Computed values

Calculations on orthorhombic MgVO₃ (space group Cmcm) with r²SCAN+U and HSE06 yield a frequency of the most intense IR-active phonon of 527 cm-1, an integrated molar absorption coefficient of the strongest IR band of 1212 km/mol, a sum of IR intensities of 3437 km/mol and a highest polar LO phonon frequency of 1084 cm-1. Calculations on orthorhombic ZnCo₃F₈ (space group C222) with r²SCAN+U and HSE06 yield a frequency of the most intense IR-active phonon of 354 cm-1, an integrated molar absorption coefficient of the strongest IR band of 740 km/mol, a sum of IR intensities of 2465 km/mol and a highest polar LO phonon frequency of 512 cm-1. Calculations on orthorhombic Ag₂MgF₄ (space group Cmmm) with r2SCAN yield a frequency of the most intense IR-active phonon of 400 cm-1, an integrated molar absorption coefficient of the strongest IR band of 249 km/mol, a sum of IR intensities of 1400 km/mol and a highest polar LO phonon frequency of 517 cm-1. Calculations on orthorhombic Sr₃Co₂O₅Cl₂ (space group Imm2) with r²SCAN+U and HSE06 yield a frequency of the most intense IR-active phonon of 542 cm-1, an integrated molar absorption coefficient of the strongest IR band of 1971 km/mol, a sum of IR intensities of 9468 km/mol and a highest polar LO phonon frequency of 731 cm-1. With r2SCAN, we obtain for orthorhombic CaMg₂CrN₄ (space group Pmn2₁) a frequency of the most intense IR-active phonon of 754 cm-1, an integrated molar absorption coefficient of the strongest IR band of 2419 km/mol, a sum of IR intensities of 8956 km/mol and a highest polar LO phonon frequency of 907 cm-1. Calculations on AgVP2S6 (space group P2/c) with r²SCAN+rVV10 and PBEsol+U yield a frequency of the most intense IR-active phonon of 633 cm-1, an integrated molar absorption coefficient of the strongest IR band of 955 km/mol, a sum of IR intensities of 3496 km/mol and a highest polar LO phonon frequency of 653 cm-1. With r2SCAN, we obtain for orthorhombic Cs₂Li₃GaO₄ (space group Ibam) a frequency of the most intense IR-active phonon of 537 cm-1, an integrated molar absorption coefficient of the strongest IR band of 828 km/mol, a sum of IR intensities of 4497 km/mol and a highest polar LO phonon frequency of 647 cm-1. With r²SCAN+rVV10 and r²SCAN, we obtain for rhombohedral Bi₂S₃ (space group R-3c) a frequency of the most intense IR-active phonon of 136 cm-1, an integrated molar absorption coefficient of the strongest IR band of 2803 km/mol, a sum of IR intensities of 5684 km/mol and a highest polar LO phonon frequency of 275 cm-1. Calculations on ZnTeO4 (space group Pbcn) with r2SCAN yield a frequency of the most intense IR-active phonon of 244 cm-1, an integrated molar absorption coefficient of the strongest IR band of 561 km/mol, a sum of IR intensities of 4219 km/mol and a highest polar LO phonon frequency of 784 cm-1. With r2SCAN, we obtain for tetragonal Hf(P₂S₆)₂ (space group I4₁/a) a frequency of the most intense IR-active phonon of 549 cm-1, an integrated molar absorption coefficient of the strongest IR band of 1750 km/mol, a sum of IR intensities of 6992 km/mol and a highest polar LO phonon frequency of 627 cm-1. Calculations on CuWO4 (space group P-1) with r²SCAN and HSE06 yield a frequency of the most intense IR-active phonon of 643 cm-1, an integrated molar absorption coefficient of the strongest IR band of 1380 km/mol, a sum of IR intensities of 5219 km/mol and a highest polar LO phonon frequency of 1034 cm-1. With r2SCAN, we obtain for orthorhombic AgCuS (space group Pnma) a frequency of the most intense IR-active phonon of 262 cm-1, an integrated molar absorption coefficient of the strongest IR band of 126 km/mol, a sum of IR intensities of 333 km/mol and a highest polar LO phonon frequency of 337 cm-1. With r2SCAN, we obtain for orthorhombic Sm₄O₄Se₃ (space group Amm2) a frequency of the most intense IR-active phonon of 347 cm-1, an integrated molar absorption coefficient of the strongest IR band of 2266 km/mol, a sum of IR intensities of 7889 km/mol and a highest polar LO phonon frequency of 533 cm-1. With r²SCAN+rVV10 and r²SCAN, we obtain for orthorhombic CsAgCl₂ a frequency of the most intense IR-active phonon of 94 cm-1, an integrated molar absorption coefficient of the strongest IR band of 120 km/mol, a sum of IR intensities of 350 km/mol and a highest polar LO phonon frequency of 224 cm-1. With r²SCAN and HSE06, we obtain for Ba3CuNb2O9 (space group C2/m) a frequency of the most intense IR-active phonon of 200 cm-1, an integrated molar absorption coefficient of the strongest IR band of 3604 km/mol, a sum of IR intensities of 20214 km/mol and a highest polar LO phonon frequency of 789 cm-1. Calculations on orthorhombic Ba(H₂PO₂)₂ (space group Ccce) with r²SCAN+rVV10 and r²SCAN yield a frequency of the most intense IR-active phonon of 1146 cm-1, an integrated molar absorption coefficient of the strongest IR band of 792 km/mol, a sum of IR intensities of 4497 km/mol and a highest polar LO phonon frequency of 2429 cm-1.